Computed values

When Ni diffusing by the vacancy mechanism in tantalum nitride in P-6m2, hexagonal (on the Ta sublattice, in a pair with one Ta vacancy) is calculated with RPBE on r²SCAN geometries (remark: not checked against measurements), the binding energy of the solute–vacancy pair (positive values mean binding) is 0.46 eV.
We ran scalar-relativistic r²SCAN on an isolated neutral Mg–Mn atom pair (lowest electronic state identified) and found that its energy of the HOMO with the atoms 0.45 Å apart is -5.28 eV, its energy of the HOMO with the atoms 0.5 Å apart is -5.64 eV, its energy of the HOMO with the atoms 0.6 Å apart is -5.81 eV, its energy of the HOMO with the atoms 0.7 Å apart is -5.06 eV, its energy of the HOMO with the atoms 0.8 Å apart is -3.83 eV and its energy of the HOMO with the atoms 0.9 Å apart is -2.96 eV.
When the Ag_{C} defect in 4H-silicon carbide (Wyckoff 2b site, 4-fold coordinated by Si, mean neighbour distance 1.88 Å) is calculated with G₀W₀@r²SCAN + r²SCAN relaxation energies (remark: less sure for a partly filled d or f shell; a lower state may be missing; the host's gap may be too narrow; not converged with the cell's size; not checked against measurements), the charge-state transition level (2+/1+) referenced to the VBM is 1.77 eV.
We ran transition-state theory on r²SCAN+rVV10 on the reaction O-H* + Hf(NEtMe)4 → O-Hf(NEtMe)3* + HNEtMe (Hf(NEtMe)4 = tetrakis(ethylmethylamido)hafnium) at a full inhibitor layer of aniline (bound by aniline + OH* → C6H6N* + H2O; 4.2 per nm²) on OH-terminated amorphous HfO2 (6.7 OH nm⁻²) (1.19 nm² surface unit cell, gas-phase pressure of 10 Pa) (remark: not checked against measurements; a surface atom is drawn up, over an unknown barrier; an unconfirmed saddle; one patch of a glass that a learned potential made; with estimated vibrations) and found that its log10 of the reverse rate constant in s⁻¹ at 250 °C is 0.2 and its decadic logarithm of the reaction probability per incident molecule at 250 °C is -24.8.
We ran rev-vdW-DF2 on SiF3N(CH3)2* → SiF2N(CH3)2* + F* on Ni/Si-terminated NiSi(111) (remark: this method missed its lab check; the saddle is mainly another motion than the bond's breaking) and found that its barrier height from the adsorbed reactant to the transition state is 0.47 eV and its transition-state energy relative to the gas-phase reactant is -0.20 eV.
We ran PBEsol ΔSCF on r²SCAN+rVV10 geometries on a surface Si atom (bonded to 3 Co and 2 Si, and to O of the adsorbate; level with the adsorbate-free surface's top heavy atom) beside reacted SOCl2 (split into OS (on Co and Si) and 2 × Cl (on Co and Si)) on bare CoSi2(111), ending in a Si-Co-Si trilayer (coverage 0.91 per nm²) (remark: its lab check passed, but had no case like this; other products may be lower) and found that its Si 2p3/2 core-level binding energy relative to EF (calibrated against one experimental peak) is 99.91 eV and its Si 2p3/2 relative binding energy (substrate line set to zero) is 0.34 eV.
We ran r²SCAN+rVV10 on polar orthorhombic (Pca21) HfO2 with Sc on 12.5% of the cation sites and compensating vacancies on 3.12% of the O sites ((001) film at -2% biaxial strain, one quasi-random Hf28Sc4O62 cell) (remark: not checked against measurements) and found that its average clamped static dielectric constant is 20.0, its εzz^S (static, z along the film normal) is 22.6, its average high-frequency dielectric constant ε∞ is 4.68, its ε11^S (static, a = long axis) is 17.8, its low-frequency dielectric constant along [010], clamped cell is 19.7 and its static dielectric constant along the polar c axis at fixed strain is 22.6.
We ran r²SCAN+rVV10 with PBEsol's Born charges and ε∞ on an anatase cell of 8 TiO2 units in which aluminum replaces 2 of the titanium atoms and fluorine replaces 2 of the oxygen atoms (lowest in energy of the arrangements tried, relaxed to σij = 0, P2221 space group, ideal anatase frame with a ≤ b, one domain, fixed-strain response at 0 K) (remark: this method missed its lab check) and found that its minimum eigenvalue of the total (electronic + ionic) dielectric tensor is 14.3, its intermediate principal static dielectric constant is 35.7 and its static relative permittivity εr (maximum principal value) is 37.9.